Simulation summary

OH-terminated α-cristobalite SiO2(101) with 4.9 single Si-OH groups per nm², band of the Si-O stretch of O bonded to Ir and Si (mixed with the rock of CH2 bonded to two C; 2 modes per cell) at the reacting site after the step O-H* + Ir(EtCp)(cod) → O-Ir(cod)* + EtCpH (cod = 1,5-cyclooctadiene), 1.6 nm² cell
functional: DFT (PBEsol)
remark: not checked against measurements; another conformer than in r2SCAN+rVV10; the product may have lower forms; rough, from few k-points
sum of the two in-plane components of the infrared intensity per cell: 170 km/mol